First-principles data

We ran r²SCAN+rVV10 on a free-standing (100) film of 6 cation layers cut from polar orthorhombic (Pca21) HfO2 (polar axis c, 1×2 cell, bare, doped with 2 Y for Hf and 1 O vacancy per 51 Å² cell, dopants in the middle layers) (remark: not checked against measurements; the doped film is only metastable) and found that its mean effective co-ordination number of yttrium is 5.9, its mean Y bond distance is 2.227 Å, its average Bader charge of Y is 2.21 e, its Y–Y NN distance is 3.68 Å, its distance from the O vacancy to the nearest Y atom is 2.11 Å and its average change in bond vectors far from the dopants is 0.12 Å.
We ran r²SCAN+rVV10 on a free-standing (100) slab of polar orthorhombic (Pca21) ZrO$_{2}$ with 6 cation layers (polar axis c, 1×2 cell, bare, doped with 2 Y for Zr and 1 O vacancy per 51 Å² cell, dopants in the middle layers) (remark: not checked against measurements; the doped film is only metastable) and found that its mean effective co-ordination number of yttrium is 5.95, its mean Y bond distance is 2.232 Å, its average Bader charge of Y is 2.21 e, its Y–Y NN distance is 3.72 Å, its distance from the O vacancy to the nearest Y atom is 2.10 Å and its average change in bond vectors far from the dopants is 0.12 Å.
When a free-standing (101) film of 6 cation layers cut from tetragonal (P42/nmc) Hf0.5Zr0.5O2 (indexed on a 3.6 × 3.6 × 5.2 Å cell, Hf and Zr in alternate planes, bare, doped with 2 Y for Hf and 1 O vacancy per 45 Å² cell, dopants in the second cation layer) is calculated with r²SCAN+rVV10 (remark: not checked against measurements), the mean effective co-ordination number of yttrium is 7.6, the mean Y bond distance is 2.322 Å, the average Bader charge of Y is 2.26 e, the Y–Y NN distance is 3.62 Å, the distance from the O vacancy to the nearest Y atom is 4.03 Å and the average change in bond vectors far from the dopants is 0.04 Å.